DFT results

At the PBEsol+DMFT level, Cr2 N4 Nb1 W1 [P3m1] (+0.8% biaxial strain parallel to (0001)) shows a largest local d moment surviving at long times in the paramagnet of 0.574 μB, a maximum instantaneous local moment of a d shell of 2.027 μB and a quasiparticle mass renormalization of 1.324. According to PBEsol+DMFT, Mn3STe2 [P3m1] (on the lattice of Zn3STe2) has a largest local d moment surviving at long times in the paramagnet of 4.314 μB and a maximum instantaneous local moment of a d shell of 4.373 μB. According to PBEsol+DMFT, Li1 Mn1 Na1 S2 [Cm] has a largest local d moment surviving at long times in the paramagnet of 4.753 μB and a maximum instantaneous local moment of a d shell of 4.779 μB. According to PBEsol+DMFT, Ti2InN MAX phase (ε_[1-100] = -2.4%, uniaxial) has a largest local d moment surviving at long times in the paramagnet of 0.112 μB, a maximum instantaneous local moment of a d shell of 1.562 μB and a quasiparticle mass renormalization of 1.200. According to PBEsol+DMFT, L10 FePt (under +1.5% shear between [110] and [001]) has a largest local d moment surviving at long times in the paramagnet of 2.662 μB and a maximum instantaneous local moment of a d shell of 2.866 μB. According to PBEsol+DMFT, Ca2 Mn1 O3 [Immm] (ε_[010] = +1.2%, uniaxial) has a largest local d moment surviving at long times in the paramagnet of 4.863 μB and a maximum instantaneous local moment of a d shell of 4.877 μB. At the PBEsol+DMFT level, Cu1 Na1 P1 S4 [I-4] shows a largest local d moment surviving at long times in the paramagnet of 0.162 μB and a maximum instantaneous local moment of a d shell of 0.509 μB. At the PBEsol+DMFT level, Ag1 Ni2 S4 V1 [P-42m] (-1% biaxial strain parallel to (001)) shows a largest local d moment surviving at long times in the paramagnet of 0.409 μB, a maximum instantaneous local moment of a d shell of 1.769 μB and a quasiparticle mass renormalization of 1.791. According to PBEsol+DMFT, Ga6 Mn5 [Immm] has a largest local d moment surviving at long times in the paramagnet of 2.686 μB and a maximum instantaneous local moment of a d shell of 3.052 μB. According to PBEsol+DMFT, Ca1 Co1 Sb2 [P4/nmm] (at p = 6 GPa) has a largest local d moment surviving at long times in the paramagnet of 0.372 μB, a maximum instantaneous local moment of a d shell of 1.385 μB and a quasiparticle mass renormalization of 1.586. According to PBEsol+DMFT, Nb2MoIrO8 [Imm2] has a largest local d moment surviving at long times in the paramagnet of 0.895 μB and a maximum instantaneous local moment of a d shell of 1.715 μB. At the PBEsol+DMFT level, Ni1 Pd1 Sn1 [P4/nmm] shows a largest local d moment surviving at long times in the paramagnet of 0.014 μB, a maximum instantaneous local moment of a d shell of 0.957 μB and a quasiparticle mass renormalization of 1.150.